crystal, case, method, remark, Bader charge on the reacting Cu atom in the transition state [e], Bader charge on the reacting Ta atom in the transition state [e], Bader charge on the reacting N atom in the transition state [e]
bare Cu(111), "reaction Ta(NMe2)5 → Ta(NMe2)4* + NMe2* (Ta(NMe2)5 = pentakis(dimethylamido)tantalum) at a full inhibitor layer of acetylacetone (enol) (bound by Hacac → C5H7O2* + ½ H2; 2.7 per nm²), less one molecule per cell,, 1.48 nm² cell", r²SCAN+rVV10, "an unconfirmed saddle; the inhibitors move aside, over an unknown barrier", 0.10, 2.46, -1.16